Computed values

HSE06 predicts that a Cu atom occupying an In lattice site in c-indium oxide (charge -1, spin 1/2, on the In site with 6 O at a mean 2.19 Å, about C2 symmetry, nucleus: In with 6 O at 2.13 to 2.27 Å, 3.41 Å from the atom with the most spin, mean of 2 alike) (remark: the isotropic part lacks core polarization) has an A_iso(¹¹⁵In) of -10.3 MHz and an axial hyperfine parameter b for indium-115 (with A∥ = a + 2b) of 0.26 MHz.